Computed values

## Pt6Ge3Si [No. 38]
HSE06 results
density of states within about 0.2 eV of the Fermi level: 0.323 states/eV per atom